First-principles data

Cl2InTl [P213]; r²SCAN+rVV10; computed Eg 2.42 eV
IrRe3 [P63/mmc]; r2SCAN meta-GGA; formation energy per atom -0.24 eV per atom
O4Tl2W [C2221]; r²SCAN+rVV10; shear modulus 11 GPa; tensile modulus 28 GPa
C2HfTh [R-3m]; r2SCAN meta-GGA; formation energy per atom -0.58 eV per atom
Eu4N4Zr (20-3) surface [C2/m]; r2SCAN meta-GGA; specific surface energy 0.75 J m⁻²
N4Zr3 [R3m]; DFT (PBEsol); computed smallest direct band-gap energy Eg,dir 1.64 eV; vs measured: N4Zr3 (cubic Th3P4 type, I-43d): band gap = 1.6 eV (direct; spectroscopy combined with theory, soft X-ray spectroscopy)
Al4SbAs3 [P-43m]; r²SCAN+rVV10; net magnetization 0.00 μ_B/atom
Cr4Mn4Mo4Si23 [C2]; r2SCAN meta-GGA; mean atomic volume 12.3 Å³/atom
Co4Fe3Pd9Ta2 [P4/mmm]; r2SCAN meta-GGA; calculated density 11.50 g/cm³; E_hull (compound itself excluded from the hull) 185 meV atom⁻¹; cohesive energy per atom 4.90 eV per atom; DOS at the Fermi level 0.81 per eV per atom
Au3Sb4ScSm2 [I-42d]; r2SCAN meta-GGA; shear modulus 36 GPa; tensile modulus 96 GPa
L12 MnPt3 (111) surface [Pm-3m]; RPA, on RPBE's structures; adsorption energy ΔE_ads of H at the random-phase approximation (RPA) level -0.54 eV
CuGaS2Se2SrZn [P31]; r2SCAN meta-GGA; compression modulus 57 GPa